Simulation summary

## orthorhombic CaPbSn2Te4 [Imma], ordering with Imma symmetry, 46% of pairs unlike
DFT (PBEsol) results
total energy with respect to the P2/m-ordered phase: 0.025 meV/atom